Calculated properties

[r2SCAN] perovskite NdRhO3: formation energy = -2.37 eV/atom
[r2SCAN] orthorhombic Ta3Fe2Si (Cmcm): formation energy = -0.27 eV/atom
[r2SCAN] Ti4AlC3 (P63/mmc), (10-12) surface: specific surface energy = 2.35 J/m2
[r2SCAN] hexagonal Ir2Si3 (P6_3/mmc): atomic volume = 15.2 Å³ per atom
[r²SCAN+U] trigonal AgHfVO5 (P-3), non-spin-polarized: formation energy = -2.47 eV/atom
[r2SCAN] rhombohedral LaAlGe3 (R-3m): formation energy = -0.41 eV/atom
[r2SCAN] SrBiNbO5 (Pna21): calculated E_g = 3.39 eV
[r²SCAN+U+rVV10] orthorhombic BiCrGeO5 (Fmm2): formation energy = -1.60 eV/atom
[HSE06] cubic AgScF6 (Fm-3m): calculated E_g = 3.18 eV
[r2SCAN] CaMg2Be6Al3N9 (P63): formation energy = -1.26 eV/atom
[r2SCAN] hexagonal Co3PdSb4 (P6_3/mmc): atomic volume = 17.7 Å³ per atom
[r2SCAN] orthorhombic ordered Sn0.5Ge0.5 (Pnnm), (210) facet: specific surface energy = 0.86 J/m2